Computed values

Formula  Symmetry  System  Theory  Remark  Surface energy γ [J m-2]
Bi2Ca3HNa  Immm  (100)-oriented surface, 6.9 Å film  HSE06 hybrid DFT  doubtful: it includes the strain energy of another functional's geometry  0.94
Br4Cs2I2Sn  I4/mmm  (101)-oriented surface, 12.8 Å film  GGA-PBEsol  -  0.06
AuCrTe2  R-3m  (10-10)-oriented surface, 6.8 Å film  HSE06 hybrid DFT  doubtful: it includes the strain energy of another functional's geometry  0.56
MoNb2W8  C2/m  (001)-oriented surface, 6.8 Å film  HSE06 hybrid DFT  doubtful: it includes the strain energy of another functional's geometry  3.95
InTi5  Amm2  (010)-oriented surface, 8.8 Å film  r2SCAN meta-GGA  -  1.80
MgHgS2  Pna21  (100) surface, 10.6 Å film  SevenNet-0 (machine-learned potential)  -  0.31
Br5InK4  I4/m  (001)-oriented surface, 13.1 Å film  r2SCAN meta-GGA  -  0.12
Ca4La  R-3m  (11-20) surface, 7.6 Å film  vdW-DF3-opt2  doubtful: it includes the strain energy of another functional's geometry  0.65